* zirconium(IV) silicate (space group C2/c, monoclinic): HSEsol calculated band gap 5.91 eV; vs observed: ZrSiO4 (phase not stated): band gap 6.5 eV (approximate)